DFT results

Q: What does HSE06 (partly with r2SCAN force constants) + T-matrix and Boltzmann transport give for a H interstitial defect in 2H-aluminum nitride (charge state -1, free-carrier scattering neglected, defect concentration 1 × 10²⁰ cm⁻³, directionally averaged) (remark: the same calculation in r2SCAN missed its lab check on dopants that give free carriers; the defect's scattering is probably a little low)?
A: The lattice thermal conductivity at room temperature with a boundary scattering length of 20 nm is 33.1 W/(m·K), the lattice thermal conductivity at room temperature with a boundary scattering length of 100 nm is 82.2 W/(m·K) and the lattice thermal conductivity at room temperature with a boundary scattering length of 1000 nm is 167 W/(m·K).

Q: What does DFT-r2SCAN give for O at the Σ3 (111)[1-10] symmetric tilt grain boundary in bcc Mo (substituting on the most compressed Mo site, one solute atom per 0.69 nm²) (remark: this method missed its lab check; the solute relaxes over 1 Å off that site)?
A: The energy of the segregated solute minus that of the solute on an interstitial site in bulk Mo is -2.02 eV.

Task: estimate the HSE06 (relaxed in HSE06) result for fluorine interstitial (F_i) in amorphous In-Zn oxide with In:Zn = 1:3 (fluoride when the charge is -1, F bridging In, Zn and Zn at 2.15, 2.16 and 2.24 Å respectively, Fermi level at the CB minimum, chemical potential set by ½F2) (remark: a learned potential made the glass; not checked against measurements; one site in one model).
Answer: energy of formation for charge state -1 -2.84 eV

Q: What does DFT-HSE06 give for interstitial Si in α-quartz silica (P3221, trigonal) (net magnetization 0 μB (q = +2), 1 μB (q = +1), metastable geometry for q = +1) (remark: one vibration describes it poorly; from an extrapolated curve; such barriers missed their lab check, and real ones can be far lower)?
A: The classical barrier to electron trapping by the defect in charge state +2, from configuration-coordinate curves is 0.36 eV.

Task: estimate the r2SCAN with HSE06 band edges result for Hf at the Pb position in tetragonal lead titanate (P4mm, tetragonal) (growth conditions chosen to minimise the dopant's formation energy, chemical potentials of -6.02 eV (Hf) and 0 eV (Pb) referenced to the elements) (remark: not checked against measurements).
Answer: formation energy in the +2 charge state with the Fermi level at the valence band maximum -2.48 eV, formation energy in the +1 charge state with the Fermi level at the valence band maximum 0.31 eV and formation energy for E_F in the middle of the band gap 0.58 eV

Task: estimate the DFT-r2SCAN result for C bound to a monovacancy in iridium (Fm-3m, cubic) (C in 5-fold Ir coordination).
Answer: d_min(C-Ir) 2.00 angstrom and C offset from the closest perfect-lattice Ir position (a vacancy) 1.83 angstrom

Q: What does HISS give for a missing Ga atom next to Mn at the Ga position in wurtzite gallium nitride (net magnetization 4 μB (q = +1), 5 μB (q = 0)) (remark: a lower electronic state was found; the spin is unsure; such values missed their lab check)?
A: The E_rel (q = +1, from the q = 0 geometry) is 0.63 eV, the Huang-Rhys parameter for charge state +1, from the relaxed geometry of charge state 0 is 11, the effective mode energy in charge state +1, one-dimensional +1/0 configuration coordinate is 51 meV, the E_rel (q = 0, from the q = +1 geometry) is 0.91 eV, the Huang-Rhys parameter for charge state 0, from the relaxed geometry of charge state +1 is 17 and the effective mode energy in charge state 0, one-dimensional +1/0 configuration coordinate is 51 meV.

Task: estimate the ωB97X-D3(BJ) result for gaseous C4F10⁻ (doublet, much stretched, anion of: decafluorobutane).
Answer: energy of zero-point vibrations 1.369 eV

Task: estimate the rev-vdW-DF2//r2SCAN+rVV10 result for the reaction RuCp2 → C10H9Ru* + H* (dissociative adsorption) on clean ruthenium (0001) surface (slab model with a 1.01 nm² lateral cell) (remark: not checked against measurements).
Answer: energy of adsorption before reaction, with negative values for bound states -0.99 eV and ΔE_rxn from the separated reactants to the product -1.61 eV

Q: What does B2GP-PLYP-D3(BJ)//ωB97X-D3(BJ) give for the electron-induced loss of a singly charged oxygen cation from gas-phase Si(O)HBr leaving neutral SiHBr and 2 free electrons (remark: not checked against measurements)?
A: The thermochemical reaction threshold ΔE(0 K) is 19.67 eV.

Task: estimate the DFT-r2SCAN result for a Ga atom (bonded to 4 O; 3.97 Å from the defect) at an O vacancy (charge +2; the missing O was bonded to 4 Zn; nearest metals Zn at 2.2 Å, Zn at 2.6 Å, Zn at 3.0 Å, Ga at 3.1 Å and Zn at 3.2 Å) in amorphous gallium zinc oxide with an atomic Ga:Zn ratio of 1:2 (remark: not checked against measurements; a learned potential made the glass; without the cell's charged background, about 0.2 eV higher per unit of positive charge; with the core hole its sign may differ).
Answer: initial-state ΔBE(Ga 1s) vs. the Ga mean in the defect-free film -0.12 eV and Ga 1s binding energy shift without final-state effects, relative to the same atom in the absence of the defect 0.16 eV

Q: What does DFT-PBEsol give for Cd-doped tetragonal (P42/nmc) Hf0.5Zr0.5O2 with Cd on 3.12% of cation sites and compensating vacancies on 1.56% of O sites (stress-free, Zr16Hf15CdO63 SQS supercell, one configuration) (remark: not checked against measurements)?
A: The average high-frequency dielectric constant ε_∞ is 5.36.

Q: What does DFT-r2SCAN give for strontium-doped HfO2, monoclinic P21/c polymorph, 6.25% cation-site substitution, 3.12% of O sites vacant as compensation (Hf30Sr2O62 SQS supercell, one configuration, matched to the polar phase's (111) plane at 0% biaxial strain, own lowest-energy orientation) (remark: not checked against measurements; the monoclinic phase is strongly distorted)?
A: The calculated band gap E_g (counting any defect levels) is 4.20 eV.

Task: estimate the harmonic transition-state theory on rev-vdW-DF2 result for the H-loss step CH3CH2CH2* → CH3CH2CH* + H* on the ScSi(010) slab (Sc/Si-terminated, bulk cell edges c < a < b) (remark: this method missed its lab check on barriers; the program warned about an electronic state).
Answer: base-10 logarithm of the forward reaction rate constant in s⁻¹ at 200 °C -2.3, base-10 logarithm of the forward reaction rate constant in s⁻¹ at 300 °C 0.4, base-10 logarithm of the forward reaction rate constant in s⁻¹ at 400 °C 2.4 and log10 of the reverse rate constant in s⁻¹ at 300 °C, per site at unit coverages 6.1

Q: What does r2SCAN on HSE06 geometries give for a missing O atom next to a missing Hf atom in monoclinic hafnium oxide (charge -1, spin 1/2, on the O site with 3 Hf at a mean 2.08 Å, about C1 symmetry, nucleus: O with 3 Hf at 2.04 to 2.11 Å, 2.55 Å from the atom with the most spin) (remark: this charge is never the stable one; the sign means little, as η is near 1)?
A: The electric quadrupole interaction constant eQV_zz/h of O-17 is -0.72 MHz.

Task: estimate the r2SCAN-D4//ωB97X-D3(BJ) result for the gas-phase dissociative ionization e⁻ + PdCp → Pd + Cp⁺ + 2 e⁻ (remark: not checked against measurements; a structure keeps a stray imaginary mode).
Answer: thermochemical reaction threshold ΔE(0 K) 10.32 eV

Task: estimate the LAK on r2SCAN geometries result for an O atom (bonded to 3 In and 1 Ga; 2.71 Å from the defect) at interstitial H (charge -1; as H on metal; nearest metals In at 1.9 Å, In at 2.3 Å, In at 2.7 Å, In at 3.2 Å and Ga at 3.4 Å) in amorphous indium gallium oxide with an atomic In:Ga ratio of 1:1 (remark: such values missed their lab check; a learned potential made the glass; usually not the lowest form at this charge).
Answer: nuclear quadrupole coupling constant C_Q of ¹⁷O -2.10 MHz

Task: estimate the PBE0-D3(BJ) result for the gas-phase reaction SiEt → Si + Et.
Answer: d(Si-C) to the leaving ligand in the reactant 1.890 angstrom, total WMBO to the leaving ligand 1.00, compliance-based force constant of the bond that breaks 233 N/m, Bader charge of the leaving ligand in the reactant -0.72 e and D_e to unrelaxed fragments 316 kJ mol⁻¹

Task: estimate the DFT-HSE06 result for In at the W position in tungsten trioxide (P21/c, monoclinic) (remark: the host's gap is unsure).
Answer: E(0/+) - E_VBM 1.40 eV and E_CBM - E(0/+) 1.72 eV

Q: What does CCSD(T)//ωB97X-D3(BJ) give for the gas-phase dissociation Sb(SiMe3) → Sb + SiMe3 (remark: not checked against measurements)?
A: The bond strength (BDE, 0 K) is 2.21 eV.

Q: What does PBE0-D3(BJ)//ωB97X-D3(BJ) give for the gas-phase dissociative ionization e⁻ + W(O)H → WO⁺ + H + 2 e⁻ (remark: not checked against measurements)?
A: The thermochemical reaction threshold ΔE(0 K) is 10.60 eV.

Task: estimate the PBE0-D3(BJ)/SMD//B3LYP-D4 with 12 explicit outer waters result for the aqueous equilibrium [Mg(H2O)6]²⁺ + C2H4O7P2⁴⁻ ⇌ [Mg(C2H4O7P2)(H2O)4]²⁻ + 2 H2O (ligand, in any protonation state: 1-hydroxyethane-1,1-diphosphonate) (remark: the same calculation in ωB97M-V/SMD missed its lab check; the method's mean absolute error on like measurements is 2.2 log units).
Answer: lg K for complex formation at 25 °C 12.6

Task: estimate the RPBE//r2SCAN+rVV10 result for the etch step *Al + *OH + HCl(g) + H2O(g) → *Al-Cl + H2O(g) + H2O(g) (HCl turning OH into H2O, with H2O as the proton's relay) on amorphous Al2O3 with an OH coverage of 7.2 nm⁻² (periodic surface cell, 1.11 nm² in area) (remark: not checked against measurements; a barrierless path may exist; a higher saddle may lie on the way; one patch of a glass that a learned potential made; other bonds change too; the saddle covers only a later part of the step; the saddle may be that of another motion; the surface is metastable, as it has a lower form).
Answer: forward barrier measured from an intermediate 0.07 eV, saddle-point energy relative to the separated reactants -0.59 eV and E_a,overall (largest rise from any state to a later one, incl. desorption) 0.30 eV

Task: estimate the r2SCAN+rVV10 result for a surface W atom (bonded to 10 W, and to 2 N of the adsorbate; level with the adsorbate-free surface's top heavy atom; one of 2 alike) beside intact adsorbed N2 on bare W(110) slab (adsorbed at an areal density of 0.88/nm²).
Answer: shortest W–W bond length 2.68 angstrom, d_max(W–W) 3.29 angstrom and surface–adsorbate W–N bond length 2.21 angstrom

Q: What does DFT-r2SCAN give for a Ga atom (bonded to 5 O; 3.82 Å from the defect) at interstitial H (charge -1; as a hydroxyl; nearest metals Ga at 2.4 Å, Ga at 2.4 Å, Zn at 2.9 Å, Ga at 2.9 Å and Ga at 3.3 Å) in amorphous gallium zinc oxide with an atomic Ga:Zn ratio of 5:1 (remark: such values missed their lab check; a learned potential made the glass; metals trap two of the electrons, and in HSE06 such forms are almost never as stable as charge +1)?
A: The ⁷¹Ga quadrupolar coupling constant C_Q is 10.3 MHz and the quadrupolar asymmetry is 0.18.

Task: estimate the DFT-r2SCAN result for an O atom (bonded to 2 In and 1 Ga; 2.71 Å from the defect) at an O vacancy holding one H (charge -1; as H on metal; the missing O was bonded to 2 In and 1 Zn; nearest metals Zn at 1.4 Å, Ga at 1.5 Å, In at 2.4 Å, Zn at 2.9 Å and Zn at 3.5 Å) in a-InGaZnO4 (cooling rate 3 K/ps) (remark: not checked against measurements; a learned potential made the glass; metals trap two of the electrons, and in HSE06 such forms are almost never as stable as charge +1; without the cell's charged background, about 0.2 eV higher per unit of positive charge; with the core hole its sign may differ).
Answer: initial-state ΔBE(O 1s) vs. the O mean in the defect-free film 0.01 eV and O 1s binding energy shift without final-state effects, relative to the same atom in the absence of the defect -0.03 eV

Q: What does DFT-r2SCAN give for titanium nitride (Fm-3m, cubic) (relaxed [100] tensile loading at a fixed hydrostatic pressure of 4 GPa, with the pressurized crystal as the stress and strain reference)?
A: The volume strain ε_V in tension at ε = 1% is 0.7 %, the volume strain ε_V in tension at ε = 2.5% is 1.7 %, the volume strain ε_V in tension at ε = 5% is 3.3 % and the volume strain ε_V in tension at ε = 7.5% is 5.1 %.

Task: estimate the DFT-HSE06 result for polar orthorhombic (Pca21) ZrO2 with Ti on 18.8% of the cation sites (stress-free, one quasi-random Zr26Ti6O64 cell, single domain, axis 1 the long one and 3 along the polarization as counted from fluorite) (remark: not checked against measurements; uncertain, as one strain is very soft; functionals disagree widely).
Answer: piezoelectric charge constant d33 -4.5 pm/V

Q: What does HSE06 + transition-state theory with a kT/h prefactor give for a near-interface Si dangling-bond defect (two Ge neighbors, one O neighbor) in HfO2/SiO2/strained Si0.75Ge0.25(001) (lattice-matched in plane to Si) (0.4 Å into the Si0.75Ge0.25 from interface 4, the lower (001) face of Si0.75Ge0.25 against SiO2, total charge 0, reaction: Si-H → H in one of that atom's back bonds) (remark: one path at one site in one model; this method missed its lab check)?
A: The log10(k_f/s⁻¹) with zero-point energy correction at 125 °C is -11.4 and the log10(k_f/s⁻¹) with zero-point energy correction at 400 °C is -1.3.

Q: What does r2SCAN ΔSCF on r2SCAN+rVV10 geometries give for a Ru atom (bonded to 7 C) of gaseous tricarbonyl(2,3-dimethylbutadiene)ruthenium (Ru(dmbd)(CO)3) (isolated molecular species) (remark: its lab check passed, but lacked some of these elements; less sure for a transition metal in a compound)?
A: The core-level Ru 3d5/2 binding-energy shift (relative to Ru bonded to 10 C in gaseous RuCp2) is 1.64 eV, the initial-state part of the Ru 3d5/2 shift (relative to Ru bonded to 10 C in gaseous RuCp2) is 1.97 eV and the final-state (screening) part of the Ru 3d5/2 shift (relative to Ru bonded to 10 C in gaseous RuCp2) is -0.33 eV.

Q: What does one-shot HSE06 on r2SCAN+rVV10 orbitals and geometries give for a free-standing (010) slab of monoclinic (P21/c) Hf0.5Zr0.5O2 with 5 cation layers (alternating Hf and Zr planes, bare surfaces) (remark: not checked against measurements; it may have no barrier to the lower form; only metastable; the k-mesh can miss a band edge)?
A: The higher of the two faces' vacuum levels minus the valence band edge energy is 8.54 eV, the lower of the two faces' vacuum levels minus the valence band edge energy is 8.36 eV, the electron affinity referenced to the higher of the slab's two vacuum levels is 3.59 eV, the EA (lower-vacuum-level face) is 3.41 eV and the calculated band gap E_g (counting any surface states) is 4.95 eV.

Q: What does ωB97M-V//ωB97X-D3(BJ) give for gaseous Co(NH2) (name: amidocobalt) (remark: not checked against measurements; spin-contaminated)?
A: The ionisation energy (vertical) is 7.49 eV, the adiabatic IP is 7.32 eV, the electron affinity at the fixed neutral geometry is 0.77 eV, the adiabatic electron affinity (EA_a) is 0.84 eV and the VDE of the anion is 0.84 eV.